Computed values

r2SCAN predicts that rhombohedral aluminum monoxycarbide (Al₂CO) (#166) has a lattice thermal conductivity in its best direction at 300 K by the Boltzmann equation in r2SCAN of 18.24 W/(m K).